First-principles data

Li1 N2 Ta1 [I4₁/amd, tetragonal]; PBE; ΔEf -1.07 eV/atom
La2TcO4 [I4/mmm], element: O; r²SCAN+rVV10; computed Eg (O-filled) 0.59 eV
Na1 O6 Re1 Sr2 [P2₁/c, monoclinic]; DD-r²SCANH with spin-orbit coupling; computed energy gap 4.53 eV
Li1 Mg1 Pd1 Sb1 [F-43m, cubic]; HSE06; density ρ 6.30 g/cm³; energy relative to competing phases 50 meV per atom